First-principles data

At the r2SCAN level, B(As) in luzonite Ga3AlAs4 (an ordered alloy) shows a Bader charge of the B atom (defect charge -1) of -1.11 e and a Bader charge of the B atom (defect charge -2) of -1.26 e.

At the HSE06 on r²SCAN geometries level, an O atom (bonded to 1 In and 3 Zn; 3.55 Å from the defect) at interstitial H (charge +1; as a hydroxyl; nearest metals Zn at 2.5 Å, Zn at 2.5 Å, Zn at 2.5 Å, In at 2.7 Å and In at 2.8 Å) in a-In-Zn-O (cation ratio In:Zn = 1:1) (remark: such values missed their lab check; a learned potential made the glass; includes a lasting rearrangement of the glass) shows a quadrupole coupling C_Q of ¹⁷O of 1.73 MHz.